Computed values

## trigonal Hf$_{2}$ZrSiC$_{4}$ (P3m1)
PET-OMat-S (machine-learned potential) results
bulk modulus: 152 GPa

## (110) tetragonal Mg$_{5}$La$_{2}$Y surface (I4/mmm), slab thickness = 7.7 Å
DFT-r2SCAN results
D(E) averaged from about 0.2 eV below to about 0.2 eV above E$_{F}$: 1.104 states/eV per atom

## MoPt3 (I4/mmm), (100) surface, 3.9 Å film
DFT-r2SCAN results
⟨d$_{NN}$⟩: 2.603 Å
film thickness measured between the outermost atomic centers: 2.682 Å
shortest interatomic contact: 2.563 Å

## Fe7Ni3, (100) film, about 13 Å thick ({110} on the underlying cubic axes), with Mn for the outermost Fe
DFT-r2SCAN results
magnetic moment per atom: 2.33 μ_B/atom

## (11-20) trigonal GaAlNP surface (P3m1), slab thickness = 7.0 Å
HSE06+D3(BJ) results
EA: 3.82 eV

## tetragonal CoNi$_{2}$ (I4$_{1}$/amd)
PET-OMat-S (machine-learned potential) results
bulk modulus: 188 GPa

## Sc4AsTe4 (C2/m), (010) surface, 4.0 Å film
r2SCAN+SOC results
remark: doubtful: it includes the strain energy of another functional's geometry
E$_{surf}$: 0.64 J/m2

## W3TaMo2Al2 (Pmm2)
MS1 results
D(E) averaged from about 0.4 eV below to about 0.4 eV above E$_{F}$: 0.350 states/eV per atom
ΔH$_{mix}$ relative to W$_{3}$Mo$_{3}$Al$_{2}$ (Pmm2) and W$_{3}$Ta$_{3}$Al$_{2}$ (Pmm2): -21.74 meV atom⁻¹